{"compound": "NiCN2", "space_group": "R-3m", "method": "r2SCAN meta-GGA", "net magnetization [Bohr magnetons per atom]": 0.00}
{"compound": "K2HgSn", "space_group": "Cmcm", "method": "r2SCAN meta-GGA", "average volume per atom [Å³ per atom]": 37.6}
{"compound": "Li2VCl4", "space_group": "Imma", "method": "r2SCAN+U fit to orders, Monte Carlo", "T_N (fit to magnetic configurations) [K]": 9}
{"compound": "CrO(SO4)", "space_group": "C2/c", "method": "r2SCAN+U", "average volume per atom [Å³ per atom]": 11.5}
{"compound": "LiNi2F5", "space_group": "P-1", "method": "DFT (PBE)", "average volume per atom [Å³ per atom]": 11.2}
{"compound": "PtCrO4", "space_group": "P2/m", "method": "r2SCAN meta-GGA", "calculated VBM–CBM gap [eV]": 0.00}
{"compound": "Na2CrMn3P3", "space_group": "C2/c", "method": "r2SCAN meta-GGA", "maximum atomic magnetic moment μ_max [Bohr magnetons]": 3.74, "volume magnetization μ0M [T]": 0.00, "energy change from FM to the most stable non-FM ordering [meV per magnetic atom]": -318}
{"compound": "Na3LiBa", "space_group": "I4mm", "method": "r2SCAN meta-GGA", "mass per unit volume [g/cm^3]": 1.70, "E_compound − E_competing phases [meV atom⁻¹]": 50, "cohesive energy per atom [eV per atom]": 1.33, "D(EF) [per eV per atom]": 0.70}
{"compound": "rhombohedral CoZrF6", "space_group": "R-3", "system": "double counting: following, kelvin: 1200", "method": "PBEsol+DMFT at 1200 K, paramagnetic", "DMFT spectral gap in the paramagnetic state [eV]": 5.0, "largest dynamically screened local magnetic moment along a single axis in the paramagnetic phase (DMFT) [Bohr magnetons]": 2.9, "maximum DMFT instantaneous local moment √⟨m_z²⟩ [Bohr magnetons]": 2.95}
{"compound": "MgSc2SiO6", "space_group": "P21/c", "method": "HSE06 hybrid DFT", "calculated VBM–CBM gap [eV]": 6.58}
{"compound": "Cs2CdIBr3", "space_group": "P21/m", "method": "r2SCAN meta-GGA", "average volume per atom [Å³ per atom]": 44.2}
{"compound": "Sc2TiRh5Al2", "space_group": "R-3m", "method": "r2SCAN meta-GGA", "average volume per atom [Å³ per atom]": 14.8}